Calculated properties

RPBE//rev-vdW-DF2 run on the reaction cyclo[CCHCH(O)CHCHCH]* → CHCCHCHCHCHO* on Ru(0001) (remark: not checked against measurements) finished: ΔE_rxn (species adsorbed separately) = -0.61 eV
RPBE//rev-vdW-DF2 run on the reaction MoOCl4* + SiH3* → MoOCl3* + SiH3Cl* on Mo(110) (remark: this method puts whole depositions too far uphill) finished: ΔE_rxn (species adsorbed separately) = -0.15 eV